Calculated properties

self-trapped hole center in the peroxide configuration (q = +2) in a low-density (5.53 g/cm³) a-InGaZnO4 model
functional: DD-PBE0
remark: a learned potential made the glass; not checked against measurements, and a related check on crystals missed
standard deviation of the (+2/0) charge transition level across sites at the top of the valence band: 0.18 eV
standard deviation of the (+2/0) charge transition level above the VBM, across sites at the top of the valence band: 0.18 eV

self-trapped holes (a peroxide at charge +2) in amorphous In-Ga oxide (In:Ga = 1:1)
functional: r2SCAN meta-GGA
remark: a learned potential made the glass; not checked against measurements, and a related check on crystals missed
standard deviation of the (+2/0) charge transition level across sites at the top of the valence band: 0.26 eV
standard deviation of the (+2/0) charge transition level above the VBM, across sites at the top of the valence band: 0.21 eV

self-trapped holes (a peroxide at charge +2) in amorphous In-Ga oxide (In:Ga = 2:1)
functional: DD-PBE0
remark: a learned potential made the glass; not checked against measurements, and a related check on crystals missed
standard deviation of the (+2/0) charge transition level across sites at the top of the valence band: 0.12 eV
standard deviation of the (+2/0) charge transition level above the VBM, across sites at the top of the valence band: 0.06 eV

peroxo species hosting self-trapped holes (charge state +2) in amorphous In-Ga-Zn-O (cation composition 2:3:1)
functional: HSE06 hybrid DFT
remark: a learned potential made the glass; not checked against measurements, and a related check on crystals missed
standard deviation of the (+2/0) charge transition level across sites at the top of the valence band: 0.21 eV
standard deviation of the (+2/0) charge transition level above the VBM, across sites at the top of the valence band: 0.23 eV